First-principles data

According to r2SCAN+rVV10, Cs2NaTlAs2 (Ibam) has a quadrupole coupling size (As) of 142 MHz and a highest NQR line (As) of 70.8 MHz.
At the r2SCAN shifted to the HSE06 gap level, orthorhombic perovskite TbRhO3 shows a refractive index at long wavelengths of 2.59, an electronic permittivity of 6.69, a refractive index at 589 nm of 2.80, a birefringence at long wavelengths of 0.138, a birefringence at 589 nm of 0.194 and an onset of direct absorption at 1 per μm of 2.81 eV.
At the DFT (r2SCAN) level, BaScZn4 (P6/mmm) shows a wavelength (dip in reflectance) of 470 nm and a reflectance (dip in reflectance) of 42 %.
According to DFT (r2SCAN), AgBi2IrO8 (Cmmm) has a plasma frequency of 1.54 eV, a rms Fermi velocity of 3.14 ×10⁵ m/s, a resistivity times mean free path of 69.7 ×10⁻¹⁶ Ω m², a lowest plasma frequency of 1.47 eV, a highest plasma frequency of 1.62 eV and a resistivity times mean free path along best axis of 64.6 ×10⁻¹⁶ Ω m².
According to DFT (r2SCAN), Sc5TiAl3 (P63/mcm) has an energy of formation of -0.4 eV per atom.
At the DFT (r2SCAN) level, Ba3Sr3NbO8 (R-3m) shows a magnetisation of 0.033 T and a spin polarisation at Fermi level of 43 %.
At the DFT (r2SCAN) level, LaCu2ZnGa (I-4m2) shows an energy of formation of -0.3 eV per atom.
At the r2SCAN+rVV10 level, C14H19NO5 (P1) shows an electrons per atom (filled shells, C 2p) of 2.7, a band centre from the valence band top (filled shells, C 2p) of -4.64 eV, an electrons per atom (filled shells, H 1s) of 0.7, a band centre from the valence band top (filled shells, H 1s) of -5.23 eV, an electrons per atom (filled shells, O 2p) of 4.5 and a band centre from the valence band top (filled shells, O 2p) of -3.87 eV.
According to DFT (r2SCAN), Zr3N2S (P63/mmc) has an absorption of a small sphere in water (400 to 700 nm) of 24 μm²/μm³ and an absorption of a small sphere in water (700 to 1350 nm) of 3.4 μm²/μm³.
At the r2SCAN shifted to the HSE06 gap level, TbZnB5O10 (P21/c) (remark: 4f levels left out) shows an onset of direct absorption at 1 per μm of 7.76 eV, a computed onset above band gap of 0.48 eV, an onset of direct absorption at 10 per μm of 8.26 eV, a direct absorption at 589 nm of 0.00 per μm and an efficiency of an ideal solar cell 0.5 μm thick by direct absorption of 0.0 %.
At the r2SCAN+rVV10 level, Rb3La2PaSe6 (C2/m) shows a states at Fermi level with spin-orbit coupling of 0.48 per eV per atom.
According to DFT (r2SCAN), Ba2MgNpO6 (Fm-3m) has an electron density of states mass of 24 m_e, an effective density of conduction states at 300 K of 3e+21 per cm³, a distance to the next conduction band of its spin of 0.00 eV, a hole density of states mass of 35 m_e, an effective density of valence states at 300 K of 5.2e+21 per cm³ and a distance to the next valence band of its spin of 0.57 eV.
According to DFT (r2SCAN), Sr6Zn5Ga (Cmmm) has an electrons per atom (filled shells, Zn 3d) of 10, a band centre from the Fermi level (filled shells, Zn 3d) of -7.20 eV, an electrons per atom (filled shells, Ga 4s) of 1.7, a band centre from the Fermi level (filled shells, Ga 4s) of -5.59 eV, an electrons per atom (filled shells, Ga 4p) of 3.3 and a band centre from the Fermi level (filled shells, Ga 4p) of -0.94 eV.
At the DFT (r2SCAN) level, LiCrSnS4 (Imma) shows a quadrupole coupling size (Cr) of 2.93 MHz, a highest NQR line (Cr) of 1.48 MHz, a field gradient Vzz (Sn) of -3.70 ×10²¹ V/m² and a field gradient's asymmetry (Sn) of 0.33.
At the r2SCAN+rVV10 shifted to the HSE06 gap level, Ba4Te3Se (Cmmm) shows a refractive index at long wavelengths of 2.30, an electronic permittivity of 5.31, a refractive index at 589 nm of 2.50, a birefringence at long wavelengths of 0.002, a birefringence at 589 nm of 0.003 and an onset of direct absorption at 1 per μm of 2.69 eV.
At the DFT (r2SCAN) level, Cr3Co3B8 (Pmm2) shows a density of 6.51 g/cm³.
According to DFT (r2SCAN), In2GaF5 (P4/mmm) has an electron density of states mass of 0.75 m_e, an effective density of conduction states at 300 K of 1.6e+19 per cm³, a distance to the next conduction band of 0.43 eV, a hole mass of 1.2 m_e, a hole density of states mass of 1.4 m_e and an effective density of valence states at 300 K of 4.1e+19 per cm³.
At the DFT (r2SCAN) level, Mg5PdAu2In2 (P4/mbm) shows an electrons per atom (filled shells, In 5p) of 2.8 and a band centre from the Fermi level (filled shells, In 5p) of -2.87 eV.
At the r2SCAN+rVV10 level, Rb2SrPb2S4 (C2/m) shows an electron density of states mass of 0.82 m_e, an effective density of conduction states at 300 K of 1.9e+19 per cm³, a distance to the next conduction band of 0.46 eV, a hole mass of 1.2 m_e, a hole density of states mass of 2.6 m_e and an effective density of valence states at 300 K of 1e+20 per cm³.
At the DFT (r2SCAN) level, ZrRh6Si4 (P-6m2) shows a resistivity times mean free path along worst axis of 22.1 ×10⁻¹⁶ Ω m².
At the r2SCAN shifted to the HSE06 gap level, TlInAs2O7 (P-1) shows an onset of direct absorption at 1 per μm of 4.82 eV, a computed onset above band gap of 0.10 eV, an onset of direct absorption at 10 per μm of 5.08 eV, a direct absorption at 589 nm of 0.00 per μm and an efficiency of an ideal solar cell 0.5 μm thick by direct absorption of 0.0 %.
According to DFT (r2SCAN), Pd4CuIn3 (P4/mmm) has a permittivity at 633 nm (ε1) of -9.3 and a permittivity at 633 nm (ε2) of 8.2.
At the r2SCAN+U level, Ra2MnPuO6 (Fmmm) shows an energy above hull of 17 meV/atom, a density of 9.25 g/cm³ and a formation energy with spin-orbit coupling of -2.945 eV/atom.
According to DFT (r2SCAN), Y3Pd8Au (R3m) has an absorption of a small sphere in water (400 to 700 nm) of 15 μm²/μm³ and an absorption of a small sphere in water (700 to 1350 nm) of 5.3 μm²/μm³.